First-principles data

compound; symmetry; system; method; remark; ΔH relative to the NaCl-type structure [meV atom⁻¹]
LiF; Pm-3m; at 6 GPa; SevenNet-l3i5 (machine-learned potential); -; 265.8
LaAs; F-43m, cubic; at 1 GPa; r²SCAN; doubtful: it includes the strain energy of another functional's geometry; 563.9
GeSe; P63mc, hexagonal; at 2 GPa; revTPSS; doubtful: it includes the strain energy of another functional's geometry; 234.4
GeS; F-43m, cubic; at 2 GPa; MACE-MPA-0 (machine-learned potential); -; 355.0
VN; P63/mmc; at 9 GPa; LDA; doubtful: it includes the strain energy of another functional's geometry; -75.67
SmO; F-43m; at 12 GPa; PET-OMat-S (machine-learned potential); -; 486.7